Calculated properties

PBEsol gives a neutral Bi-on-Cu antisite in BiCu in P63/mmc (32-atom cell) a density of states within about 0.4 eV of the Fermi level of 0.427 states/eV per atom.